Simulation summary

[PBE+D3(BJ)] ordered Sb₂S₁.₅Te₁.₅ (#12): shear modulus (Hill average) = 20.07 GPa, Young's modulus (Hill average) = 50.52 GPa, Poisson's ratio (Hill average) = 0.259, longitudinal speed of sound in a polycrystal = 3.297 km/s, transverse speed of sound in a polycrystal = 1.881 km/s, elastic Debye temperature = 204.3 K
[PBE] Ge2 Si1 (#12): shear modulus (Hill average) = 51.32 GPa, Young's modulus (Hill average) = 123.3 GPa, Poisson's ratio (Hill average) = 0.201, Vickers hardness (empirical estimate) = 7.749 GPa, longitudinal speed of sound in a polycrystal = 5.689 km/s